At the r²SCAN level, Mg2In2Ga15 (R-3m, rhombohedral) shows an imaginary dielectric function ε2 (interband only) at 3 eV of 10 and an imaginary dielectric function ε2 (interband only) at 5 eV of 2.1. According to r²SCAN, Li2PbSiS4 (I-42m) has a calculated minimum direct band gap of 2.70 eV and a calculated SOC-corrected band gap of 1.74 eV. Experimentally, it has a band gap of 2.51 eV (tetragonal). According to r²SCAN, FeIr6Ga (P4/mmm, tetragonal) has a reflectance (λ = 450 nm) of 72 %, a reflectance (λ = 550 nm) of 73 %, a reflectance (λ = 633 nm) of 71 % and a reflectance (λ = 650 nm) of 71 %. At the r²SCAN level, Ti5Fe4Ni (P4/mmm, tetragonal) shows a 3d orbital population per Ti atom (occupied states) of 2.9, an EF-referenced center of mass of the occupied Ti 3d partial DOS of -2.24 eV, a 3d orbital population per Fe atom (occupied states) of 6.9, an EF-referenced center of mass of the occupied Fe 3d partial DOS of -1.94 eV, a 3d orbital population per Ni atom (occupied states) of 8.8 and an EF-referenced center of mass of the occupied Ni 3d partial DOS of -2.62 eV. According to r²SCAN, K3MnCrO8 (R3m, rhombohedral) has a minimum Mn–O interatomic distance of 1.59 Å, a minimum Cr–O interatomic distance of 1.64 Å and a minimum K–O interatomic distance of 2.67 Å. According to r²SCAN+rVV10, K2NpTe3 (C2/m, monoclinic) has a me* (DOS) of 16 mₑ, an effective conduction band density of states (300 K) of 1.6e+21 per cm³, an energy separation to the next conduction band of the same spin of 0.02 eV, a hole effective mass mh* of 5.4 mₑ, a hole DOS effective mass of 11 mₑ and a valence band effective density of states Nv at 300 K of 8.6e+20 per cm³. At the r²SCAN level, Y2Sc2BCl5 (C2/m, monoclinic) shows a ΔEf of -1.92 eV per atom. At the r²SCAN level, Sc2Pt2Zn (P4/mbm) shows an average Bader volume of Sc of 10.5 Å^3, an average Bader volume of Pt of 26.0 Å^3 and an average Bader volume of Zn of 18.1 Å^3.